r²SCAN predicts that ScZr3Zn8 (R3m) has a mean Bader charge (Sc) of 1.39 e, a mean Bader charge (Zr) of 1.09 e and a mean Bader charge (Zn) of -0.58 e. r²SCAN predicts that trigonal Pt2 Sb1 Se3 (P3̄m1, trigonal) has a mean Bader charge (Pt) of -0.11 e, a mean Bader charge (Sb) of 0.63 e and a mean Bader charge (Se) of -0.14 e.